a-HfO₂ with a surface OH coverage of 6.7 per nm², reaction O-H* + HfCl4 → O-HfCl3* + HCl at a full inhibitor layer of methanesulfonic acid (bound by MeSO3H + OH* → CH3SO3* + H2O; 4.2 per nm²), less one molecule per cell,, 1.19 nm² surface unit cell by r²SCAN+rVV10 (remark: not checked against measurements; one patch of a glass that a learned potential made; the reference layer relaxed to a lower form) -> TS energy relative to separated reactants -0.47 eV, activation barrier from the adsorbed state 0.78 eV, ΔE_TS, inhibited minus uninhibited surface, each at its best site 1.17 eV, reaction energy including product desorption, relative to the separated reactants -0.50 eV
a-SiO₂ with a surface OH coverage of 4.1 per nm², reaction O-H* + MoCp2H2 → O-MoH(C5H5)2* + H2 (MoCp2H2 = bis(cyclopentadienyl)dihydridomolybdenum) at a full inhibitor layer of bis(dimethylamino)dimethylsilane (bound by SiMe2(NMe2)2 + H* → SiC4H12N* + C2H7N; 2.1 per nm²), less one molecule per cell,, 1.45 nm² surface unit cell by ωB97M-V//r²SCAN+rVV10 (remark: not checked against measurements; a spectator ligand has slipped on or left its metal; includes a rearrangement of the surface; one patch of a glass that a learned potential made; the reference layer relaxed to a lower form; the slab has a lower form) -> TS energy relative to separated reactants 1.91 eV, activation barrier from the adsorbed state 2.79 eV, ΔE_TS, inhibited minus uninhibited surface, each at its best site 1.71 eV
amorphous Si3N4, reaction Si-N + NH3 → Si-NH2 + H-N of one molecule with one Si-N bond, at one 1.8 Å bond picked for a low transition state, with the attacked Si bonded to 4 N, and the leaving N to 3 Si at angles of 114° and 115° to the bond by r²SCAN+rVV10 (remark: barely checked against measurements; a learned potential made the glass; other bonds change too; probably about 0.2 eV too low, to judge by coupled cluster on molecules; the attacked bond doesn't fully break) -> barrier height ΔE‡ relative to the infinitely separated molecule and glass 0.91 eV
hydrogenated amorphous silicon carbonitride (SiCN:H) with 39% H (modelled as Si36N22C28H54), reaction Si-C + HBr → Si-Br + H-C of one molecule with one Si-C bond, lowest found in a search over such bonds by r²SCAN on r²SCAN+rVV10 geometries (remark: barely checked against measurements; the glass is a bond-switching model; probably about 0.2 eV too low, to judge by coupled cluster on molecules; the molecule may have easier ways to react) -> barrier height ΔE‡ relative to the infinitely separated molecule and glass 0.09 eV
bare Mo(110) slab, reaction [C5H14NSi]* + HfCl4 → Cl* + [C5H14NSi]HfCl3* at a full inhibitor layer of (dimethylamino)trimethylsilane (bound by SiMe3(NMe2) → SiC5H14N* + ½ H2; 2.0 per nm²), 1.54 nm² surface unit cell by optB88-vdW//r²SCAN+rVV10 (remark: not checked against measurements) -> TS energy relative to separated reactants 0.48 eV, activation barrier from the adsorbed state 1.04 eV, ΔE, separated reactants → adsorbed products 0.00 eV
a-Al₂O₃ with a surface OH coverage of 7.2 per nm², reaction O-[C3H9Si]* + AlMe3 → O-AlMe2* + [C3H9Si]Me (AlMe3 = trimethylaluminium) at a full inhibitor layer of (dimethylamino)trimethylsilane (bound by SiMe3(NMe2) + H* → SiC3H9* + C2H7N; 2.7 per nm²), less one molecule per cell,, 1.11 nm² surface unit cell by rev-vdW-DF2//r²SCAN+rVV10 (remark: not checked against measurements; from a constrained structure, not a true saddle; one patch of a glass that a learned potential made; the slab has a lower form) -> TS energy relative to separated reactants 0.43 eV, activation barrier from the adsorbed state 2.01 eV
bare W(110), reaction MoCl5 → MoCl5* (between the inhibitors) at a full inhibitor layer of C6H6 (bound by C6H6 → C6H5* + ½ H2; 2.7 per nm²), 1.48 nm² cell by rev-vdW-DF2//r²SCAN+rVV10 (remark: not checked against measurements; the inhibitors move aside, over an unknown barrier; the top may be a constrained point on the way into the layer) -> TS energy relative to separated reactants -0.14 eV
bare Ru(0001) slab, reaction Hf(OtBu)4 → Hf(OtBu)3* + OtBu* (Hf(OtBu)4 = tetrakis(tert-butoxo)hafnium) at a full inhibitor layer of ethanol (bound by EtOH → C2H5O* + ½ H2; 5.7 per nm²), 1.57 nm² surface unit cell by optB88-vdW//r²SCAN+rVV10 (remark: not checked against measurements; from a constrained structure, not a true saddle; the inhibitors move aside, over an unknown barrier) -> TS energy relative to separated reactants 2.74 eV, activation barrier from the adsorbed state 3.89 eV, ΔE_TS, inhibited minus uninhibited surface, each at its best site 4.67 eV
amorphous SiOₓ with x = 1.5 (modelled as Si44O66), reaction Si-Si + NH3 → Si-NH2 + H-Si of one molecule with one Si-Si bond, at one 2.34 Å bond picked as typical, with the attacked Si bonded to 2 O and 2 Si, and the leaving Si to 4 Si at angles of 96°, 97° and 104° to the bond by r²SCAN+rVV10 (remark: barely checked against measurements; the glass is a bond-switching model; probably about 0.2 eV too low, to judge by coupled cluster on molecules; the highest of 2 saddles) -> barrier height ΔE‡ relative to the infinitely separated molecule and glass 2.53 eV
bare Cu(111) slab, reaction MoO2Cl2 → MoO2Cl* + Cl* at a full inhibitor layer of 3-hexyne (bound by hexyne → C6H9* + ½ H2; 2.7 per nm²), less one molecule per cell,, 1.48 nm² surface unit cell by r²SCAN+rVV10 (remark: not checked against measurements; from a constrained structure, not a true saddle; the inhibitors move aside, over an unknown barrier) -> TS energy relative to separated reactants -1.91 eV, ΔE_TS, inhibited minus uninhibited surface, each at its best site -0.54 eV
TiN (100), bare, reaction RuCp2 → C10H9Ru* + H* (by C-H scission, with the H going to the surface's N; RuCp2 = bis(cyclopentadienyl)ruthenium) at a full inhibitor layer of acetylacetone (enol) (bound by Hacac → C5H7O2* + ½ H2; 3.4 per nm²), 1.78 nm² surface unit cell by r²SCAN+rVV10 (remark: not checked against measurements; from a constrained structure, not a true saddle) -> TS energy relative to separated reactants 4.93 eV, activation barrier from the adsorbed state 5.52 eV, ΔE_TS, inhibited minus uninhibited surface, each at its best site 4.69 eV